{"formula": "HfSn3S8", "sg": "R-3m", "xc": "PBEsol", "calculated VBM–CBM gap [eV]": 0.63}